According to PBE0-D3(BJ)//ωB97X-D3(BJ), the silylation Pt(acac)2 + SiHCl3 → Pt(SiCl3)(acac) + acacH in the gas phase (Hacac: acetylacetone (enol), acac: acetylacetonate) (remark: not checked against measurements) has an enthalpy of the singlet transition state for step 1 of 2 relative to the separated reactants at 298 K of 97.8 kJ mol⁻¹.

At the r²SCAN-D4//ωB97X-D3(BJ) level, the gas-phase protolysis of Rh(hfac)(CO)2 by N2H4 to Rh(NH2NH)(CO)2 + H(hfac) (Hhfac: hexafluoroacetylacetone (enol), hfac: hexafluoroacetylacetonate) (remark: the same calculation in ωB97M-V missed its lab check on activation energies; DFT didn't confirm the whole path) shows an enthalpy of the singlet transition state for step 1 of 2 relative to the separated reactants at 298 K of 10.0 kJ mol⁻¹.

According to PW6B95-D3(BJ)//ωB97X-D3(BJ), the gas-phase formation of NbClI4 and BCl2I from NbI5 and BCl3 via ligand exchange (remark: not checked against measurements) has an enthalpy of the singlet transition state for step 1 of 2 relative to the separated reactants at 298 K of -1.6 kJ mol⁻¹.

At the ωB97M-V//ωB97X-D3(BJ) level, the gas-phase ligand swap Hf(N(CH3)2)4 + BCl3 → Hf(N(CH3)2)3Cl + BCl2N(CH3)2 (remark: not checked against measurements) shows an enthalpy of the singlet transition state for step 2 of 2 relative to the separated reactants at 298 K of -162.9 kJ mol⁻¹.

At the PBE0-D3(BJ)//ωB97X-D3(BJ) level, the gas-phase formation of MoO(CH3)Cl3 and In(CH3)2Cl from MoOCl4 and In(CH3)3 via ligand exchange (remark: not checked against measurements; part of the path wasn't followed, so the barrier may be higher) shows a ΔH‡(298 K) from separated reactants on the singlet surface of -16.6 kJ mol⁻¹.

At the r²SCAN-D4//ωB97X-D3(BJ) level, the gas-phase ligand exchange Ni(CH2CHCH2)Cp + SiF4 → NiCpF + SiF3CH2CHCH2 (remark: not checked against measurements; spin-contaminated) shows an enthalpy of the singlet transition state for step 2 of 2 relative to the separated reactants at 298 K of 124.8 kJ mol⁻¹.

At the PW6B95-D3(BJ)//ωB97X-D3(BJ) level, the gas-phase protolysis Co(EtCp)2 + HI → Co(EtCp)I + EtCpH (EtCpH: 1-ethylcyclopentadiene) (remark: the same calculation in ωB97M-V missed its lab check on activation energies) shows a ΔH≠ at T = 298 K, doublet spin surface, step 1 of 2, relative to separated reactants of 37.9 kJ mol⁻¹.

At the PBE0-D3(BJ)//ωB97X-D3(BJ) level, the gas-phase oxygen transfer Ir(hfac)(CO)2 + N2O → IrO(hfac)(CO)2 + N2 (hfac: hexafluoroacetylacetonate) (remark: the same calculation in ωB97M-V missed its lab check on activation energies; a far lower saddle may exist) shows an enthalpy of the singlet transition state for step 2 of 2 relative to the separated reactants at 298 K of 194.7 kJ mol⁻¹.

According to ωB97M-V//ωB97X-D3(BJ), the gas-phase reaction Ru(C2H5)Cp(CO)2 + HOSiH2OSiH2OH → Ru(OSiH2OSiH2OH)Cp(CO)2 + C2H6 (path: proton relay through the neighboring OH; second reactant: a molecular model of a pair of neighbouring silanols; surface modeled: silica) (remark: not checked against measurements; DFT didn't confirm the whole path; the direct proton transfer may be lower) has an enthalpy of the singlet transition state for step 1 of 2 relative to the separated reactants at 298 K of 111.2 kJ mol⁻¹.

At the r²SCAN-D4//ωB97X-D3(BJ) level, the gas-phase oxidative addition Pt(acac)2 + CH4 → PtH(acac)2(CH3) (acac: acetylacetonate) (remark: the same calculation in ωB97M-V missed its lab check on activation energies) shows an enthalpy of the singlet transition state for step 1 of 2 relative to the separated reactants at 298 K of 162.1 kJ mol⁻¹.

At the ωB97M-V//ωB97X-D3(BJ) level, the gas-phase ligand exchange Sc(Me-amd)Cp2 + BH3 → ScHCp2 + BH2N(C(CH3)(NCH3))(CH3) (Me-amd: N,N'-dimethylacetamidinate) (remark: not checked against measurements) shows an enthalpy of the singlet transition state for step 2 of 2 relative to the separated reactants at 298 K of 40.2 kJ mol⁻¹.

At the r²SCAN-D4//ωB97X-D3(BJ) level, the gas-phase silylation Ni(CH2CHCH2)Cp + Si2Cl6 → Ni(SiCl3)Cp + SiCl3CH2CHCH2 (remark: not checked against measurements; a far lower saddle may exist) shows an enthalpy of the singlet transition state for step 1 of 2 relative to the separated reactants at 298 K of 115.9 kJ mol⁻¹.